crystal	symmetry	case	method	remark	result
MgO	Fm-3m	Na on Mg's site next to a vacancy of O, in its lowest form at each charge	r²SCAN	not checked against measurements	minimum eigenvalue of the elastic dipole tensor P(q = -1), electron chemical potential at the VBM (positive for a defect that expands the host) 6.1 eV; elastic dipole tensor, middle principal component, q = -1, E_F at VBM, positive if the defect expands the lattice 8.5 eV; largest eigenvalue of the defect force-dipole tensor at charge -1, with the Fermi level at the valence band edge (positive when the defect expands the lattice) 8.5 eV
4H-silicon carbide	P63mc	H–P defect pair (H_i–P_C), in its lowest form at each charge	DD-r2SCAN	not checked against measurements	minimum principal component of the elastic dipole tensor for q = 0 (positive = expansive) 19.8 eV; second-largest principal component of the elastic dipole tensor for charge state 0 (positive if the defect expands the lattice) 20.2 eV; maximum eigenvalue of the elastic dipole tensor P_ij for q = 0 (positive = expansive) 22.6 eV
bixbyite indium(III) oxide	Ia-3	N–Al defect pair (N_O–Al_In), in its lowest form at each charge	DD-r2SCAN	the supercell may bias an open shell's anisotropy; not checked against measurements	minimum eigenvalue of the elastic dipole tensor P(q = +2), electron chemical potential at the VBM (positive for a defect that expands the host) -8.2 eV; elastic dipole tensor, middle principal component, q = +2, E_F at VBM, positive if the defect expands the lattice -3.5 eV; largest eigenvalue of the defect force-dipole tensor at charge +2, with the Fermi level at the valence band edge (positive when the defect expands the lattice) 5.0 eV
zincblende gallium(III) arsenide	-	Ti substituting for Ga, in its lowest form at each charge	r²SCAN	-	minimum principal component of the elastic dipole tensor for q = 0 (positive = expansive) 2.1 eV; second-largest principal component of the elastic dipole tensor for charge state 0 (positive if the defect expands the lattice) 2.1 eV; maximum eigenvalue of the elastic dipole tensor P_ij for q = 0 (positive = expansive) 3.8 eV
HfZrO4	Pc	interstitial B, an ordered alloy, in the lowest form on its migration path	GGA-PBEsol	a rival form or path lies close; not checked against measurements	minimum eigenvalue of the elastic dipole tensor P(q = -1), electron chemical potential at the VBM (positive for a defect that expands the host) -1.0 eV; elastic dipole tensor, middle principal component, q = -1, E_F at VBM, positive if the defect expands the lattice 10.1 eV; largest eigenvalue of the defect force-dipole tensor at charge -1, with the Fermi level at the valence band edge (positive when the defect expands the lattice) 18.5 eV
orthorhombic hafnia	Pca21	Si–N defect pair (Si_Hf–N_O), in its lowest form at each charge	DD-r2SCAN	not checked against measurements	minimum eigenvalue of the elastic dipole tensor P(q = +1), electron chemical potential at the VBM (positive for a defect that expands the host) -7.3 eV; elastic dipole tensor, middle principal component, q = +1, E_F at VBM, positive if the defect expands the lattice 1.5 eV; largest eigenvalue of the defect force-dipole tensor at charge +1, with the Fermi level at the valence band edge (positive when the defect expands the lattice) 12.8 eV
wurtzite aluminum nitride	P63mc	interstitial Ge, in the lowest form on its migration path	HSE	a rival form or path lies close; not checked against measurements	minimum principal component of the elastic dipole tensor for q = 0 (positive = expansive) 26.0 eV; second-largest principal component of the elastic dipole tensor for charge state 0 (positive if the defect expands the lattice) 29.8 eV; maximum eigenvalue of the elastic dipole tensor P_ij for q = 0 (positive = expansive) 36.4 eV
diamond cubic silicon	-	interstitial C, in its lowest form at each charge	HSE	-	minimum eigenvalue of the elastic dipole tensor P(q = +1), electron chemical potential at the VBM (positive for a defect that expands the host) -3.7 eV; elastic dipole tensor, middle principal component, q = +1, E_F at VBM, positive if the defect expands the lattice 6.3 eV; largest eigenvalue of the defect force-dipole tensor at charge +1, with the Fermi level at the valence band edge (positive when the defect expands the lattice) 14.7 eV
rutile stannic oxide	P42/mnm	In substituting for Sn, in its lowest form at each charge	HSEsol	the supercell may bias an open shell's anisotropy; not checked against measurements	minimum eigenvalue of the elastic dipole tensor P(q = +1), electron chemical potential at the VBM (positive for a defect that expands the host) -0.1 eV; elastic dipole tensor, middle principal component, q = +1, E_F at VBM, positive if the defect expands the lattice 10.2 eV; largest eigenvalue of the defect force-dipole tensor at charge +1, with the Fermi level at the valence band edge (positive when the defect expands the lattice) 16.5 eV
β-gallium(III) oxide	-	vacancy–Li defect pair (V_O–Li_Ga), in its lowest form at each charge	DD-r2SCAN	not checked against measurements	minimum principal component of the elastic dipole tensor for q = 0 (positive = expansive) -1.1 eV; second-largest principal component of the elastic dipole tensor for charge state 0 (positive if the defect expands the lattice) 3.1 eV; maximum eigenvalue of the elastic dipole tensor P_ij for q = 0 (positive = expansive) 4.6 eV
monoclinic ZrO2	P21/c	interstitial H, in its lowest form at each charge	r²SCAN	not checked against measurements	minimum eigenvalue of the elastic dipole tensor P(q = -1), electron chemical potential at the VBM (positive for a defect that expands the host) -1.3 eV; elastic dipole tensor, middle principal component, q = -1, E_F at VBM, positive if the defect expands the lattice 3.2 eV; largest eigenvalue of the defect force-dipole tensor at charge -1, with the Fermi level at the valence band edge (positive when the defect expands the lattice) 9.0 eV
C	Fd-3m	interstitial Al, in the lowest form on its migration path	DD-r2SCAN	the same calculation in r2SCAN missed its lab check	minimum eigenvalue of the elastic dipole tensor P(q = +1), electron chemical potential at the VBM (positive for a defect that expands the host) 22.6 eV; elastic dipole tensor, middle principal component, q = +1, E_F at VBM, positive if the defect expands the lattice 27.6 eV; largest eigenvalue of the defect force-dipole tensor at charge +1, with the Fermi level at the valence band edge (positive when the defect expands the lattice) 82.6 eV
wurtzite gallium(III) nitride	-	vacancy–La defect pair (V_Ga–La_Ga), in the lowest form on its migration path	HSE	a rival form or path lies close; not checked against measurements	minimum eigenvalue of the elastic dipole tensor P(q = -3), electron chemical potential at the VBM (positive for a defect that expands the host) 5.5 eV; elastic dipole tensor, middle principal component, q = -3, E_F at VBM, positive if the defect expands the lattice 28.8 eV; largest eigenvalue of the defect force-dipole tensor at charge -3, with the Fermi level at the valence band edge (positive when the defect expands the lattice) 30.9 eV
quartz (silicon dioxide)	P3221	Bi substituting for Si, in its lowest form at each charge	HSE	not checked against measurements	minimum eigenvalue of the elastic dipole tensor P(q = +1), electron chemical potential at the VBM (positive for a defect that expands the host) -2.1 eV; elastic dipole tensor, middle principal component, q = +1, E_F at VBM, positive if the defect expands the lattice 1.0 eV; largest eigenvalue of the defect force-dipole tensor at charge +1, with the Fermi level at the valence band edge (positive when the defect expands the lattice) 3.4 eV
β-silicon nitride	-	Ti substituting for Si, in its lowest form at each charge	HSE	not checked against measurements	minimum principal component of the elastic dipole tensor for q = 0 (positive = expansive) 7.7 eV; second-largest principal component of the elastic dipole tensor for charge state 0 (positive if the defect expands the lattice) 11.9 eV; maximum eigenvalue of the elastic dipole tensor P_ij for q = 0 (positive = expansive) 14.2 eV
theta-copper dialuminide	I4/mcm	Ta substituting for Al	r²SCAN	not checked against measurements	P_min, lowest principal value of the elastic dipole tensor P_ij (P > 0 for expansion) -0.7 eV; intermediate eigenvalue of the elastic dipole tensor (positive for lattice expansion) 1.1 eV; largest principal value of the elastic dipole tensor (positive for lattice expansion) 1.3 eV
α-aluminum oxide	R-3c	interstitial Pt, in its lowest form at each charge	DD-r2SCAN	not checked against measurements	minimum principal component of the elastic dipole tensor for q = 0 (positive = expansive) 33.4 eV; second-largest principal component of the elastic dipole tensor for charge state 0 (positive if the defect expands the lattice) 38.1 eV; maximum eigenvalue of the elastic dipole tensor P_ij for q = 0 (positive = expansive) 50.9 eV
monoclinic IGZO	P2/m	F–Hf defect pair (F_i–Hf_In), with its cations ordered, in its lowest form at each charge	DD-r2SCAN	not checked against measurements	minimum principal component of the elastic dipole tensor for q = 0 (positive = expansive) 0.2 eV; second-largest principal component of the elastic dipole tensor for charge state 0 (positive if the defect expands the lattice) 5.5 eV; maximum eigenvalue of the elastic dipole tensor P_ij for q = 0 (positive = expansive) 6.4 eV
cubic Y2O3	Ia-3	vacancy of O next to a vacancy of Y, in its lowest form at each charge	DD-r2SCAN	the supercell may bias an open shell's anisotropy; not checked against measurements	minimum eigenvalue of the elastic dipole tensor P(q = -2), electron chemical potential at the VBM (positive for a defect that expands the host) 5.3 eV; elastic dipole tensor, middle principal component, q = -2, E_F at VBM, positive if the defect expands the lattice 7.6 eV; largest eigenvalue of the defect force-dipole tensor at charge -2, with the Fermi level at the valence band edge (positive when the defect expands the lattice) 16.1 eV
diamond-cubic germanium	-	interstitial As, in the lowest form on its migration path	HSE	a rival form or path lies close; the same calculation in r2SCAN missed its lab check	minimum eigenvalue of the elastic dipole tensor P(q = +1), electron chemical potential at the VBM (positive for a defect that expands the host) 10.0 eV; elastic dipole tensor, middle principal component, q = +1, E_F at VBM, positive if the defect expands the lattice 10.8 eV; largest eigenvalue of the defect force-dipole tensor at charge +1, with the Fermi level at the valence band edge (positive when the defect expands the lattice) 20.2 eV